At the GGA-PBEsol level, LaCu3O4 [Pm-3n] shows a lowest zone-center optical phonon frequency (negative if imaginary) of 123.9 cm^-1.

According to GGA-PBEsol, NbTaK2O6 [Fm-3m] has a lowest zone-center optical phonon frequency (negative if imaginary) of -116.3 cm^-1, an ε∞ (isotropic average) of 5.929, a directionally averaged long-wavelength refractive index of 2.435 and a Δn (ne − no) of 0.000. In the lab, KTa0.5Nb0.5O3 (alloy) shows a refractive index of 2.275 (film, at 488 nm).

At the MACE-MPA-0 (machine-learned potential) level, CuNiSr2As2 [P-6m2] shows a lowest zone-center optical phonon frequency (negative if imaginary) of 72.36 cm^-1.

At the PET-OMat-S (machine-learned potential) level, AgCu3Ge2S4Se2 [P1] shows a lowest zone-center optical phonon frequency (negative if imaginary) of 40.75 cm^-1.

At the GFN1-xTB (tight binding) level, ZrSi5N8 [F-43m] shows a lowest zone-center optical phonon frequency (negative if imaginary) of 175.6 cm^-1.

According to GFN1-xTB (tight binding), SiSn [P6_3mc] has a lowest zone-center optical phonon frequency (negative if imaginary) of 25.23 cm^-1.

At the PBEsol+D3(BJ) level, BiAgS2 [P4mm] (remark: doubtful: it relaxed to a cell whose proportions differ from the given one's by over 8%) shows a lowest zone-center optical phonon frequency (negative if imaginary) of 17.37 cm^-1.

At the PET-OMAD-S (machine-learned potential) level, Ga2Sr2Se5 [Ima2] shows a lowest zone-center optical phonon frequency (negative if imaginary) of -36.07 cm^-1.

According to PET-MAD-S 1.6 (machine-learned potential), SrCu5Te6 [C2/m] has a lowest zone-center optical phonon frequency (negative if imaginary) of 17.20 cm^-1.

According to EAM (force field), Pt10FeNi [P2/m] (remark: not the ground state) has a lowest zone-center optical phonon frequency (negative if imaginary) of -47.63 cm^-1.

According to MACE-MPA-0 (machine-learned potential), InCo2Fe [P4/mmm] has a lowest zone-center optical phonon frequency (negative if imaginary) of 91.24 cm^-1.

According to SevenNet-l3i5 (machine-learned potential), SnIn3Pd12 [P4/mmm] has a lowest zone-center optical phonon frequency (negative if imaginary) of 46.24 cm^-1.

According to MACE-MPA-0 (machine-learned potential), Ru4RhHf5 [P4/mmm] has a lowest zone-center optical phonon frequency (negative if imaginary) of 43.84 cm^-1.

At the LDA level, PdAg2O2 [Immm] ((010) biaxial strain, ε = +1%) shows a lowest zone-center optical phonon frequency (negative if imaginary) of 29.13 cm^-1.

According to GGA-PBEsol, AlLiCs2H6 [Fm-3m] has a lowest zone-center optical phonon frequency (negative if imaginary) of 88.85 cm^-1, an ε∞ (isotropic average) of 4.150, an absorption edge at α = 10 μm⁻¹ of 4.117 eV, a R(589 nm) of 14.26 %, an index of refraction at 589 nm of 2.214 and a 589 nm extinction coefficient of 0.000.

At the PET-OMat-S (machine-learned potential) level, NiCoFe [Pnma] shows a lowest zone-center optical phonon frequency (negative if imaginary) of 121.7 cm^-1.